Computed values

1. NiTi4C2 (space group No. 139), (112) surface plane: r²SCAN E_vac − E_F 3.7 eV
2. MgCa3O (space group No. 221): r²SCAN ρ 2.19 g/cm^3, decomposition energy (negative if stable) 84 meV atom⁻¹, E_coh 3.40 eV atom⁻¹, DOS(E_F) 0.52 per eV per atom
3. LiNaGe4O9 (space group No. 29), neutral O vacancy (VO): HSE06 total magnetic moment difference (cell with one vacancy minus perfect cell) 0.00 μB
4. MgSHCl (space group No. 186): r²SCAN+rVV10 calculated energy band gap 4.1 eV